Crystal  System  Theory  d_min(H_ads-Ir_surf) [angstrom]
atomic H adsorbed on Ir(111), with a quarter layer of O in fcc hollows (2×2)  areal density of adsorbates: 0.98 nm⁻²  vdW-DF2  1.61